According to r2SCAN, an YPd4Sb2(001) slab (P4_2/mnm) (film 6.5 angstroms in thickness) has an E_vac − E_F of 4.3 eV.

At the TASK level, the (100) surface of SrMgSi (Pnma) (3.9 Å film) (remark: doubtful) shows an E_vac − E_F of 2.7 eV.